DFT results

optB88-vdW on rev-vdW-DF2 geometries gives an ordered monolayer of the phosphonic acid C18H39O3P (R-PO(OH)2 → RPO3* + H2, R = octadecyl) on bare Ag(111) surface (3.97 × 10¹⁴ molecules/cm², 2 per cell) (remark: not checked against measurements) a SAM formation energy per molecule vs the unfunctionalized surface and gas-phase precursor (negative if exothermic) of -1.90 eV.
PBE0-D3(BJ)//ωB97X-D3(BJ) predicts that the gas-phase protolysis Ta(CH3O)3F2 + CH3OH → Ta(CH3O)4F + HF (remark: the same calculation in ωB97M-V missed its lab check on transition metals' reaction enthalpies) has a reaction enthalpy ΔH$_r$ (298 K) of 29.8 kJ/mol.